Calculated properties

Cs2CoRhS4 (Imm2) by PET-OMat-S (machine-learned potential) (remark: doubtful: it relaxed to a cell whose proportions differ from the given one's by over 8%) => B0 21 GPa
TiSiC2 (R3m), under biaxial strain of +2% in the (0001) plane by DFT-PBEsol => mean atomic volume 11.9 Å^3/atom
Ba2CaB2S6 (C2/m) by SevenNet-l3i5+D3(BJ) (machine-learned potential) => Hill shear modulus 14.95 GPa, modulus of elasticity (Hill average) 40.18 GPa, Voigt-Reuss-Hill Poisson ratio ν_VRH 0.344, vL (polycrystal) 4.306 km s⁻¹, transverse elastic wave velocity in the polycrystal 2.101 km s⁻¹, ΘD (elastic) 245.1 K
LaRh2NiB (P4/mmm) by DFT (r2SCAN) => density ρ 9.278 g cm⁻³, average nearest-neighbour interatomic distance 2.259 Å, unit-cell edge length a 4.262 Å, unit cell dimension c 4.081 Å, average La-site bond length (12 nearest neighbors) 2.972 Å
Sn3InO (Pm-3m), (001) biaxial strain, ε∥ = +2%, ε⊥ = 0 by DFT (r2SCAN) => average nearest-neighbour interatomic distance 2.661 Å, shortest center-to-vertex distance in the Sn coordination polyhedron 2.433 Å, distance from Sn to its farthest first-shell neighbor 2.482 Å
Rb2SeBr4 (I4/mmm), -1% biaxial strain in the (110) plane by SG4 => ε(0) 7.0
Ni2CuAl (I4/mmm), under biaxial strain of -0.5% in the (001) plane by DFT (r2SCAN) => strain along the (001) plane normal 0.734 %
MnFe2Ni3 (P4/mmm) by LDA (VWN) => calculated bandgap energy 0.00 eV
CsAuZnSe2 (Cmme), +1.12% shear deformation between [001] and [100] by DFT (r2SCAN) => average nearest-neighbour interatomic distance 2.715 Å, shortest center-to-vertex distance in the Cs coordination polyhedron 3.754 Å, distance from Cs to its farthest first-shell neighbor 3.814 Å
Cd2Mg4S5O (Cm) by MACE-MPA-0 (machine-learned potential) => ω_max(Γ) of the simulation cell 446.7 cm-1, excess enthalpy over a mechanical mixture of P3m1 CdMg2O3 and P3m1 CdMg2S3 59.66 meV atom⁻¹
LuGa2Ge2 (I4/mmm) by hybrid DFT (HSE06) => formation energy per atom -0.13 eV per atom
SrZnCdGeSi (C2) by hybrid DFT (HSE06) (remark: doubtful: the cell and its end members may not have kept one structure) => excess enthalpy over a mechanical mixture of I4mm SrZn2GeSi and I4mm SrCd2GeSi 23.33 meV atom⁻¹